Simulation summary

compound & space group & functional & remark & E$_{mix}$ (ref. Y$_3$Ag$_2$Al and Y$_3$Ag$_2$Ga, both P4/mmm) [meV per atom] \\
\hline
Y6Ag4AlGa & I4/mmm & HSE06 hybrid DFT & doubtful: it includes the strain energy of another functional's geometry & 2.480 \\